Simulation summary

the reaction Al(iPr-amd)Cl* → AlCl* + iPr-amd* on Al/Co-terminated CoAl(110), iPr-amd: N,N'-diisopropylacetamidinate by r²SCAN+rVV10//rev-vdW-DF2 (remark: this method puts whole depositions too far uphill; the program warned about an electronic state; the slab's lower magnetic state isn't used) → reaction energy (each species adsorbed separately) 0.19 eV
the gas-phase dissociative electron attachment e⁻ + TaCl3(OMe) → TaCl2(OMe)⁻ + Cl by B2GP-PLYP-D3(BJ)//ωB97X-D3(BJ) (remark: not checked against measurements) → thermochemical threshold energy at 0 K 3.52 eV
RhSi (rhodium silicide) (space group P2_13, No. 198), exactly stoichiometric by r²SCAN + transition-state theory with r²SCAN vibrations (remark: this method missed its lab check on diffusion in compounds; a lower path may exist) → Arrhenius activation energy at 300 °C of the net-transport (not tracer) diffusivity of Si 1.83 eV, log10 of the net-transport (not tracer) diffusivity of Si in cm²/s at 100 °C -25.6, log10 of the net-transport (not tracer) diffusivity of Si in cm²/s at 300 °C -16.9, log10 of the net-transport (not tracer) diffusivity of Si in cm²/s at 400 °C -14.6, prefactor of the net-transport (not tracer) diffusivity of Si 0.1 cm²/s, activation volume of the net-transport (not tracer) diffusivity of Si 1.08 atomic volumes
AlSb (space group F-43m), interstitial H, charge -1 by HSE06 (partly with r²SCAN force constants) + T-matrix (remark: not checked against measurements; the defect's scattering is probably a little low; a weak resonance can come from the cell's size; rough, as an atom is too loosely held to be harmonic) → resonant phonon-scattering frequency 1.3 THz